| Crystal | Space group | Theory | Remark | Direct absorption edge (α = 1 μm⁻¹) [eV] | Theoretical E_onset − Eg [eV] | Direct absorption edge (α = 10 μm⁻¹) [eV] | α at 589 nm (direct transitions only) [per μm] | Ideal PCE at 0.5 μm absorber thickness (direct transitions only) [%] |
|---|---|---|---|---|---|---|---|---|
| CsPbVO4 | P2_1/m, no. 11 | r2SCAN shifted to the HSE06 gap | - | 5.00 | 0.14 | 5.01 | 0.00 | 0.0 |
| C12H16O3 | P-1 | r2SCAN+rVV10 shifted to the HSE06 gap | - | 3.79 | 0.01 | 3.80 | 0.00 | 0.3 |
| KBaUO4 | I4mm | r2SCAN+U shifted to the HSE06 gap | - | 5.23 | 1.56 | 5.61 | 0.00 | 0.1 |
| Rb2F13 | P-1, no. 2 | r2SCAN shifted to the HSE06 gap | - | 3.96 | 0.01 | 4.81 | 0.00 | 0.0 |
| Ac(CN2)F | Cmcm, no. 63 | r2SCAN shifted to the HSE06 gap | - | 5.26 | 0.88 | 5.74 | 0.00 | 0.0 |
| C12H12HgI2N2 | P-1 | r2SCAN+rVV10 shifted to the HSE06 gap | - | 3.54 | 0.34 | 3.90 | 0.00 | 1.3 |
| K2ThBr6 | P2_1/c, no. 14 | r2SCAN+rVV10 shifted to the HSE06 gap | - | 5.73 | 0.16 | 5.78 | 0.00 | 0.0 |
| NaPbF3 | R3c, no. 161 | r2SCAN shifted to the HSE06 gap | - | 6.02 | 0.28 | 6.09 | 0.00 | 0.0 |
| BaBi(SeO3)2Cl | Cmc2_1, no. 36 | r2SCAN shifted to the HSE06 gap | - | 5.14 | 0.10 | 5.46 | 0.00 | 0.0 |
| LaAg5F8 | I-4m2 | r2SCAN shifted to the HSE06 gap | - | 3.22 | 0.56 | 4.43 | 0.00 | 2.7 |
| rhombohedral cerium oxyfluoride | - | r2SCAN+U shifted to the HSE06 gap | - | 3.60 | 0.19 | 7.24 | 0.00 | 0.8 |
| RbLiMg2Cl6 | C2/c, no. 15 | r2SCAN+rVV10 shifted to the HSE06 gap | - | 6.44 | 0.14 | 7.46 | 0.00 | 0.0 |
| Na2HfSeS2 | C2/m, no. 12 | r2SCAN shifted to the HSE06 gap | - | 3.26 | 0.42 | 3.36 | 0.00 | 2.2 |
| monoclinic samarium oxymolybdate | - | r2SCAN shifted to the HSE06 gap | 4f levels left out | 3.97 | 0.52 | 4.38 | 0.00 | 0.2 |
| C10H18N4O4S3 | P-1, no. 2 | r2SCAN+rVV10 shifted to the HSE06 gap | - | 5.19 | 0.20 | 5.26 | 0.00 | 0.0 |
| Sr5ZrTi4O15 | Cmmm | r2SCAN shifted to the HSE06 gap | - | 3.90 | 0.41 | 4.20 | 0.00 | 0.1 |
| C20H20N4O18Tb2 | P-1, no. 2 | r2SCAN+rVV10 shifted to the HSE06 gap | 4f levels left out | 4.12 | 0.02 | 4.74 | 0.00 | 0.0 |
| LiAg2YBr6 | R-3, no. 148 | r2SCAN+rVV10 shifted to the HSE06 gap | - | 4.56 | 0.33 | 4.79 | 0.00 | 0.0 |
| AcWO4Br | C2/m, no. 12 | r2SCAN shifted to the HSE06 gap | - | 4.77 | 0.70 | 5.55 | 0.00 | 0.0 |
| Cd2Fe(PO4)2 | P-1 | r2SCAN+U shifted to the HSE06 gap | - | 4.67 | 1.45 | 6.09 | 0.00 | 0.2 |
| BiHg4Se2Cl5 | P21/c | r2SCAN+rVV10 shifted to the HSE06 gap | - | 3.22 | 0.15 | 3.58 | 0.00 | 2.6 |
| RbBe2AsH2 | Cmcm, no. 63 | r2SCAN shifted to the HSE06 gap | - | 3.70 | 0.62 | 4.36 | 0.00 | 1.0 |
| scheelite-type cesium pertechnetate | I4_1/a, no. 88 | r2SCAN shifted to the HSE06 gap | - | 5.11 | 0.04 | 5.16 | 0.00 | 0.0 |
| Bi2ZnTiO6 | P4mm | r2SCAN shifted to the HSE06 gap | - | 3.41 | 0.84 | 3.66 | 0.00 | 1.2 |